Simulation summary

With PBEsol, we obtain for the neutral Zn vacancy (site 3 of 3) in beryllium mercury zinc telluride Be2HgZn3Te6 (Cm, monoclinic) (36-atom cell, from the pure elements) a ΔEf of 1.90 eV. With HSE06, we obtain for the neutral Ta vacancy (site 1 of 2) in titanium chromium tantalum carbide Ti2CrTa3C6 (C2/m, monoclinic) (24-atom cell, from the pure elements) (remark: doubtful: it includes the strain energy of another functional's geometry) a ΔEf of 7.25 eV. With SevenNet-0+D3(BJ) (machine-learned potential), we obtain for the neutral O vacancy (next to 2 Ge) in SiGe3N4O2 (P1, triclinic) (30-atom cell, from the pure elements) a ΔEf of 3.81 eV. With HSE06, we obtain for the neutral Zr vacancy (site 1 of 3) in zirconium niobium carbide Zr6NbC7 (R-3m, rhombohedral) (42-atom cell, from the pure elements) (remark: doubtful: it includes the strain energy of another functional's geometry) a ΔEf of 10.45 eV. Calculations on a neutral Ni self-interstitial in nickel cobalt telluride NiCo2Te4 (I41/amd, tetragonal) (28-atom cell, from the pure elements) with PBEsol (remark: doubtful: it relaxed to a cell whose proportions differ from the given one's by over 8%) yield a ΔEf of 0.41 eV. Calculations on the neutral Y vacancy in Mg5LaY2 intermetallic (I4/mmm, tetragonal) (40-atom cell, from the pure elements) with SevenNet-0 (machine-learned potential) yield a ΔEf of 1.19 eV. Calculations on neutral Ta on the Zr site in a sheet of zirconium tantalum selenide Zr2TaSe6 (36-atom cell, from the pure elements) with LDA (remark: doubtful: it includes the strain energy of another functional's geometry) yield a ΔEf of 2.12 eV. Calculations on the neutral Ag vacancy (next to 2 Ag, 4 Cu, 2 Ni and 4 Sn) in Ag2Cu3NiSn2 intermetallic (Pm, monoclinic) (32-atom cell, from the pure elements) with PET-OMAD-S (machine-learned potential) yield a ΔEf of 0.34 eV. With AM05, we obtain for neutral Ge on the Sr site in SrGeSe3 (C2/m, monoclinic) (30-atom cell, from the pure elements) (remark: doubtful: it includes the strain energy of another functional's geometry) a ΔEf of 3.93 eV. With r2SCAN+SOC, we obtain for a neutral B interstitial defect in lanthanum silver silicide La2AgSi2 (P4/mbm, tetragonal) (30-atom cell, from the pure elements) (remark: doubtful: it includes the strain energy of another functional's geometry) a ΔEf of 0.58 eV. With PBEsol, we obtain for the neutral Ti vacancy (13-fold site) in hafnium titanium nitride HfTi3N (Pmn21, orthorhombic) (30-atom cell, from the pure elements) a ΔEf of 3.02 eV. Calculations on the neutral Sc vacancy in scandium zirconium aluminum carbide Sc2ZrAlC (P4/mmm, tetragonal) (30-atom cell, from the pure elements) with HSE06 (remark: doubtful: it includes the strain energy of another functional's geometry) yield a ΔEf of 3.74 eV. With LDA, we obtain for the neutral Bi vacancy in Ag2In3Bi intermetallic (Fmm2, orthorhombic) (36-atom cell, from the pure elements) (remark: doubtful: it includes the strain energy of another functional's geometry) a ΔEf of 0.82 eV. Calculations on a neutral Li interstitial in NaAgCl6 (P-1) (32-atom cell, from the pure elements) with PET-OMat-S+D3(BJ) (machine-learned potential) yield a ΔEf of -3.43 eV. Calculations on neutral S on the Se site in SnPtS3Se (Cm, monoclinic) (36-atom cell, from the pure elements) with r2SCAN+D3(BJ)-ATM yield a ΔEf of -0.26 eV. Calculations on the neutral Co vacancy (next to 8 Co and 4 Cr) in CrCo3 intermetallic (P4/mmm, tetragonal) (32-atom cell, Co-rich) with r2SCAN yield a ΔEf of 1.96 eV.